DFT results

compound	symmetry	system	method	result
ordered YIn₀.₅Al₀.₅N₂	P3m1	-	PBEsol on HSE06 bands+SOC	orientation-averaged electron mobility at 300 K 472.6 cm² V⁻¹ s⁻¹; ab-plane electron mobility μe at T = 300 K 561.0 cm² V⁻¹ s⁻¹; μn (∥ c, T = 300 K) 296.0 cm² V⁻¹ s⁻¹; isotropically averaged hole mobility (T = 300 K) 17.72 cm² V⁻¹ s⁻¹; μh (⊥ c, 300 K) 26.57 cm² V⁻¹ s⁻¹; out-of-plane (c-axis) hole mobility at 300 K 0.015 cm² V⁻¹ s⁻¹
Co2AgSn4	R-3m	-	BLYP	average DOS within approximately ±0.2 eV of the Fermi level 0.739 states/eV per atom
Al₄InNPAs₃	Cm	in the Al₄GaNPAs₃ lattice	LC-ωPBE	theoretical energy gap 5.93 eV
ordered AlP₀.₆Sb₀.₄	I-4m2	-	DFT-r2SCAN	ρ 3.289 g/cc; average nearest-neighbor distance ⟨dNN⟩ 2.474 Å; length of lattice vector a 4.074 Å; lattice parameter c 28.67 Å; mean distance between the aluminum site and the 4 closest atoms 2.494 Å
BaIrRhC₂	I-4m2	in the BaIrRhB₂ lattice	DFT (LDA)	average DOS within approximately ±0.2 eV of the Fermi level 0.338 states/eV per atom
YMoN₃	Ama2	-	DFT-r2SCAN	mh* (harmonic average over directions) 0.832 m₀
HfPbGe2O8	P2/m	-	DFT-PBEsol	bulk modulus K 198 GPa
Ca₃GeF₂	Cmcm	-	DFT-HSE06	volume per atom 21.8 Å³ per atom